K3Ge(OH)S3·H2O (P-1): theory against experiment

Band gap. Calculations give 3.68 eV with r²SCAN+rVV10, 4.39 eV with DFT-HSE06 and 3.63 eV with DFT-r2SCAN. Experiment gives 3.7 eV (triclinic).